Computed values

Crystal  Symmetry  Case  Theory  Energy difference ΔE with respect to the unstrained lattice [meV atom⁻¹]  σ (uniaxial, tension positive) [GPa]
ordered Sc0.5In0.5N  C2/m  ε_[001] = +2.4%, uniaxial  PBE  5.139  5.593
SnS2 (tin disulfide)  I4/m  uniaxially strained by +1.5% along [001], zero transverse strain  PBEsol  1.862  1.542